First-principles data

1. Ti vacancy in a stack of monoclinic HfO2(010) between TiN(001) electrodes with 3.7 more O per nm², in the electrode, 4.2 Å from interface 1, coordinated by 6 N, 9.4×10¹³ cm⁻²: DFT (r2SCAN) (remark: one site in one model; not checked against measurements) formation energy at the electrode's Fermi level (against hcp Ti) 2.98 eV
2. an O vacancy in a stack of orthorhombic Hf0.5Zr0.5O2 between TiN(111) electrodes with 5.6 more O per nm², 6.3 Å from the electrode's outer plane at interface 1, in the orthorhombic Hf0.5Zr0.5O2, at a site bonded to 2 Hf + 2 Zr, 6.3×10¹³ per cm²: DFT (r2SCAN) (remark: one site in one model; not checked against measurements) E^f at E_F of the metal electrode, vs. O2 molecules 6.17 eV, E_scav(O), this site → interstitial in the electrode interior (negative = exothermic) 7.30 eV, scavenging energy for moving this site's O into an existing N vacancy in the electrode (negative = favourable) 1.23 eV, O transfer energy from this site to the nearer interface (negative = favourable) 1.54 eV
3. Cl-for-O substitution in a monoclinic HfO2(001) stack with Ti3AlC(001) electrodes on both sides, at interface 1, 2.2 Å away from the last atomic plane of the electrode, bonded to 2×Hf and 1×Ti, 7.5×10¹³ cm⁻²: DFT (PBEsol) (remark: one site in one model; the defect moves or rebonds away from this site; not checked against measurements) defect formation energy, E_F set by the metal electrode, μ from the total energies of the Cl2 and O2 molecules 3.81 eV
4. N_i in a stack of amorphous HfO2 between W(110) electrodes at 6.2 excess O per square nanometre, 1.3 Å from the outermost atomic plane of the electrode at interface 1, 8.8×10¹³ cm⁻²: LAK (remark: one site in one model; includes a wider rearrangement of the stack; not checked against measurements) E^f at E_F of the metal electrode, vs. N2 molecules -1.40 eV
5. interstitial O in a heterostructure of monoclinic HfO2(001) between TaN(001) electrodes, in monoclinic HfO2, 7.5 Å from the outermost electrode plane at interface 1, 7.5×10¹³ cm⁻²: LAK (remark: one site in one model; the defect moves or rebonds away from this site; only one void was searched; not checked against measurements) E^f at E_F of the metal electrode, vs. O2 molecules -6.27 eV
6. F_i in a stack of amorphous SiO2 between W(110) electrodes at 1.8 excess O per square nanometre, 1.6 Å from the outermost atomic plane of the electrode at interface 1, 8.8×10¹³ cm⁻²: DFT (r2SCAN) (remark: one site in one model; not checked against measurements) E^f at E_F of the metal electrode, vs. F2 molecules -4.02 eV
7. a Ti vacancy in a stack of monoclinic ZrO2(010) between TiN(001) electrodes, in the electrode's outer plane at interface 1, at a site bonded to 5 N + 1 O, 9.2×10¹³ per cm²: DFT (PBEsol) (remark: one site in one model; includes a wider rearrangement of the stack; not checked against measurements) formation energy at the electrode's Fermi level (against hcp Ti) 4.72 eV
8. O_i in an m-HfO2(010) stack with Pt(111) electrodes on both sides, at a depth of 2.9 Å into the electrode from interface 1, 9.4×10¹³ cm⁻²: DFT (r2SCAN) (remark: one site in one model; not checked against measurements) E^f at E_F of the metal electrode, vs. O2 molecules 1.09 eV
9. an O vacancy in a stack of amorphous SiO2 between Ru(0001) electrodes with 1.1 more O per nm², 3.8 Å from the electrode's outer plane at interface 2, in the amorphous SiO2, at a site bonded to 2 Si, 10.5×10¹³ per cm²: DFT (r2SCAN) (remark: one site in one model; not checked against measurements) E^f at E_F of the metal electrode, vs. O2 molecules 5.95 eV, E_scav(O), this site → interstitial in the electrode interior (negative = exothermic) 6.90 eV, O transfer energy from this site to the nearer interface (negative = favourable) 2.93 eV
10. Ti_Al in the TiN(001)/a-Al2O3/TiN(001) stack with 5.2 excess O per nm², at interface 1, 2.2 Å away from the last atomic plane of the electrode, bonded to 1×N and 5×O, 8.6×10¹³ cm⁻²: hybrid DFT (HSE06) (remark: one site in one model; a hybrid's energy for a metal is a doubtful reference; not checked against measurements) formation energy at the electrode's Fermi level (against hcp Ti and fcc Al) -0.81 eV
11. interstitial O atom in a TaN(001)/amorphous Al2O3/TaN(001) structure with 4.8 O/nm² added, at a depth of 3.3 Å into the electrode from interface 1, 8.0×10¹³ cm⁻²: DFT (r2SCAN) (remark: one site in one model; not checked against measurements) E^f at E_F of the metal electrode, vs. O2 molecules -0.99 eV
12. Ti_Si in the TiN(001)/a-SiO2/TiN(001) stack with 1.7 excess O per nm², at interface 1, 2.1 Å away from the last atomic plane of the electrode, bonded to 1×N and 3×O, 8.6×10¹³ cm⁻²: LAK (remark: one site in one model; not checked against measurements) formation energy at the electrode's Fermi level (against hcp Ti and Si) -1.68 eV